Calculated properties

B19 VPt (Pmma), (001) surface, 14.2 Å film
functional: DFT (r2SCAN)
E$_{surf}$: 2.14 J/m^2

monoclinic ZrVS$_4$ (Pc), (010) surface, 18.1 Å film
functional: SevenNet-l3i5 (machine-learned potential)
E$_{surf}$: 0.74 J/m^2

wolframite-type ferrous molybdate (P2/c), (001) surface, 4.9 Å film
functional: DFT (r2SCAN)
E$_{surf}$: 0.77 J/m^2

rock-salt cerium monoantimonide, (001) surface, 9.4 Å film
functional: hybrid DFT (HSE06)
remark: doubtful: it includes the strain energy of another functional's geometry
E$_{surf}$: 0.48 J/m^2

monoclinic YAgS$_2$ (P2/m), (100) surface, 13.0 Å film
functional: DFT-PBEsol
E$_{surf}$: 0.36 J/m^2

monoclinic Zr$_2$RhAu$_6$ (C2/m), (010) surface, 7.7 Å film
functional: DFT-PBEsol
E$_{surf}$: 1.74 J/m^2

Ti5WCo4 (P4/mmm), (101) surface, 11.8 Å film
functional: hybrid DFT (HSE06)
remark: doubtful: it includes the strain energy of another functional's geometry
E$_{surf}$: 2.82 J/m^2

trigonal Ni$_2$AgAl$_3$ (P3m1), (11$\bar{2}$0) surface, 4.2 Å film
functional: hybrid DFT (HSE06)
remark: doubtful: it includes the strain energy of another functional's geometry
E$_{surf}$: 1.44 J/m^2

monoclinic SrZnSn$_2$ (P2$_1$/m), (010) surface, 11.3 Å film
functional: PET-MAD-S 1.6 (machine-learned potential)
E$_{surf}$: 0.61 J/m^2

monoclinic GdBiO$_4$ (P2$_1$/c), (001) surface, 7.7 Å film
functional: SevenNet-l3i5 (machine-learned potential)
E$_{surf}$: 0.95 J/m^2

ZrTi4Ir (C2/m), (010) surface, 6.7 Å film
functional: r2SCAN+SOC
remark: doubtful: it includes the strain energy of another functional's geometry
E$_{surf}$: 1.98 J/m^2

tetragonal CaRuCoSi$_2$ (I$\bar{4}$m2), (100) surface, 10.0 Å film
functional: DFT (r2SCAN)
E$_{surf}$: 2.03 J/m^2